First-principles data

[r2SCAN] Ti3Al [I4/mmm], (100) surface, 3.9 Å film: density of states N(E) averaged over approximately E_F ± 0.2 eV = 1.331 states/eV per atom
[HSE06] Nb2MoNi(110) slab [P4/mmm], 9.1 Å film: calculated VBM–CBM gap = 0.0 eV
[LDA] CuAgAl2S3Te [P1]: volume = 21 Å³ per atom
[LDA] Ni5Al3 [Cmmm], Zn_Ni (next to 4 Al and 8 Ni), 1 in 20: density of states N(E) averaged over approximately E_F ± 0.4 eV = 0.480 states/eV per atom
[RS-DDH] strontium tungsten oxide (SrWO4) [C2/c]: calculated largest E_g near the Fermi energy = 6.865 eV, calculated E_LUMO − E_HOMO = 6.865 eV
[mBEEF] gamma′-TaCo3, As_Ta, 1 in 8: density of states N(E) averaged over approximately E_F ± 0.4 eV = 0.700 states/eV per atom
[r2SCAN] AlB3P2As2 [P3m1], neutral V_As (3-fold site), 32-atom cell: density of states N(E) averaged over approximately E_F ± 0.4 eV = 0.064 states/eV per atom
[HSE06] BiF2Cl(001) slab [Cmcm], 10.8 Å film: calculated VBM–CBM gap = 4.6 eV
[r2SCAN+rVV10] CdMn2Br6 [P-31m] (remark: doubtful): hole effective mass (harmonic mean over directions) = 1.017 m_0
[HSE06] CaRuSn, (100) film, about 9 Å thick (on the ordered crystal's own axes), with Y for the outermost Ca: calculated VBM–CBM gap = 0.0 eV
[r2SCAN+SOC] TaPtCu4 [F-43m] (remark: doubtful: the average over energy may be far from the value at the Fermi level itself, and can even change the other way): density of states N(E) averaged over approximately E_F ± 0.4 eV = 0.421 states/eV per atom
[optPBE-vdW] ZrAu2Al(110) slab [Fm-3m], 9.3 Å film: density of states N(E) averaged over approximately E_F ± 0.2 eV = 0.677 states/eV per atom
[HSE03] HfS2Cl2, sheet: calculated largest E_g near the Fermi energy = 2.575 eV, calculated E_LUMO − E_HOMO = 2.575 eV
[r2SCAN] LaMn2SiN [Cmcm] (remark: not the ground state): density of states N(E) averaged over approximately E_F ± 0.4 eV = 0.660 states/eV per atom, near-E_F spin polarization = 15.25 %, highest spin moment of any atom = 2.396 μ_B
[r2SCAN+D3(BJ)] Cu8In [I4/mmm], (100) surface, 3.9 Å film: γ_surf = 2.1 J/m^2
[OFR2] LuSc3HfN4 [Cm]: calculated VBM–CBM gap = 0.0 eV